Simulation summary

CeScS2 (Fd-3m) | GGA-PBE | formation energy from the elements: -1.96 eV/atom
Tl3CrS4 (I-43m) | r²SCAN | ρ_calc: 6.19 g/cm^3 | E_compound − E_competing phases: 57 meV atom⁻¹ | E_coh: 3.23 eV/atom | electronic density of states at the Fermi level N(E_F): 0.19 per eV per atom
AlKCs2Sb2 (Ibam, No. 72) | GGA-PBE | net magnetic moment μ: 0.00 μB per atom
NaNbSe2 (P63/mmc) | HSEsol | formation energy from the elements: -1.21 eV/atom
Ba2TiTaO6 (Fm-3m) | r²SCAN | ρ_calc: 7.48 g/cm^3 | E_coh: 6.70 eV/atom | electronic density of states at the Fermi level N(E_F): 0.25 per eV per atom
AlBa3Sb3 (Cmce, No. 64) | HSE06 under pressure (with r2SCAN+rVV10's cells and pressures) | volume deformation potential a_V of the smallest direct HSE06 gap: 1.36 eV
AlMnIr2 (I4/mmm, No. 139) | r²SCAN | ρ_calc: 14.19 g/cm^3 | E_compound − E_competing phases: 17 meV atom⁻¹ | E_coh: 6.02 eV/atom | electronic density of states at the Fermi level N(E_F): 0.48 per eV per atom
NbTeIBr2 (P2/c, No. 13) | r2SCAN+rVV10 | computed VBM–CBM gap: 0.75 eV